At the r2SCAN level, an O atom (bonded to 1 In and 3 Zn at 1.93 to 2.14 Å) in a-In-Zn-O (cation ratio In:Zn = 1:5) (quenched, defect-free, sample ID 2) (remark: such values missed their lab check; a learned potential made the glass) shows a quadrupole coupling C_Q of ¹⁷O of 1.63 MHz and a field-gradient asymmetry η of 0.76. According to r2SCAN, an O atom (bonded to 2 Ga and 1 Zn; 2.84 Å from the defect) at interstitial H (charge -1; as a hydroxyl; nearest metals Zn at 2.6 Å, In at 2.7 Å, In at 2.7 Å, Ga at 3.0 Å and Ga at 3.3 Å) in low-density a-InGaZnO4 model with ρ = 5.24 g·cm⁻³ (remark: such values missed their lab check; a learned potential made the glass; metals trap two of the electrons, and in HSE06 such forms are almost never as stable as charge +1; includes a lasting rearrangement of the glass) has a quadrupole coupling C_Q of ¹⁷O of 5.25 MHz and a field-gradient asymmetry η of 0.57. At the HSE06 on r2SCAN geometries level, an O atom (bonded to 1 In, 1 Ga and 1 Zn; 2.75 Å from the defect) at an O vacancy holding one H (charge +1; as H on metal; the missing O was bonded to 2 In and 1 Ga; nearest metals Ga at 1.8 Å, In at 2.2 Å, In at 2.4 Å, Ga at 3.4 Å and Zn at 3.5 Å) in amorphous phase of In-Ga-Zn-O with 3:1:2 cation stoichiometry (remark: such values missed their lab check; a learned potential made the glass) shows a quadrupole coupling C_Q of ¹⁷O of 5.37 MHz. At the HSE06 on r2SCAN geometries level, an O atom (bonded to 3 In; 3.21 Å from the defect) at interstitial H (charge -1; as a hydroxyl; nearest metals Ga at 2.4 Å, In at 2.8 Å, In at 3.0 Å, In at 3.1 Å and In at 3.1 Å) in amorphous phase of In-Ga-Zn-O with 10:1:1 cation stoichiometry (remark: such values missed their lab check; a learned potential made the glass; metals trap two of the electrons, and in HSE06 such forms are almost never as stable as charge +1; includes a lasting rearrangement of the glass) shows a quadrupole coupling C_Q of ¹⁷O of 5.27 MHz. According to HSE06 on r2SCAN geometries, an O atom (bonded to 2 In and 2 Zn; 2.71 Å from the defect) at interstitial H (charge -1; as H on metal; nearest metals Zn at 1.7 Å, Zn at 1.8 Å, In at 2.6 Å, In at 2.9 Å and Ga at 3.0 Å) in amorphous phase of In-Ga-Zn-O with 5:1:6 cation stoichiometry (remark: such values missed their lab check; a learned potential made the glass; usually not the lowest form at this charge) has a quadrupole coupling C_Q of ¹⁷O of 2.29 MHz. According to LAK on r2SCAN geometries, an O atom (bonded to 2 In and 1 Zn; 3.51 Å from the defect) at an O vacancy (charge +2; the missing O was bonded to 4 In; nearest metals In at 2.4 Å, In at 2.4 Å, In at 2.5 Å, In at 2.7 Å and Zn at 3.0 Å) in a-In-Zn-O (cation ratio In:Zn = 1:2) (remark: such values missed their lab check; a learned potential made the glass; the structure isn't a minimum in HSE06) has a quadrupole coupling C_Q of ¹⁷O of 3.08 MHz. At the LAK on r2SCAN geometries level, an O atom (bonded to 2 Ga and 1 Zn; 3.14 Å from the defect) at interstitial H (charge +1; as a hydroxyl; nearest metals Zn at 2.3 Å, In at 2.3 Å, Zn at 2.4 Å, Ga at 2.7 Å and Zn at 3.0 Å) in amorphous phase of In-Ga-Zn-O with 2:1:3 cation stoichiometry (remark: such values missed their lab check; a learned potential made the glass) shows a quadrupole coupling C_Q of ¹⁷O of 4.28 MHz. According to r2SCAN, an O atom (bonded to 2 In and 2 Ga at 1.88 to 2.44 Å) in amorphous phase of In-Ga-Zn-O with 4:2:3 cation stoichiometry (quenched, defect-free, sample ID 5) (remark: such values missed their lab check; a learned potential made the glass) has a quadrupole coupling C_Q of ¹⁷O of 4.67 MHz and a field-gradient asymmetry η of 0.57.